Cs2HgK2Sb2 in R-3m, no. 166 was studied in r²SCAN, where its directional harmonic mean hole mass ⟨1/mh*⟩⁻¹ equals 1.265 m_e.
Ir4BiAs3S4 in R3 was studied in MGGAC, where its directional harmonic mean hole mass ⟨1/mh*⟩⁻¹ equals 0.684 m_e.
ordered Al0.5Ga0.5SiO3 in P31m, no. 157 was studied in vdW-DF2, where its directional harmonic mean hole mass ⟨1/mh*⟩⁻¹ equals 0.695 m_e.
Within HSE, ordered MgZr0.5Ti0.5O3 in P2_1/c, no. 14 is found to have a directional harmonic mean hole mass ⟨1/mh*⟩⁻¹ of 0.791 m_e.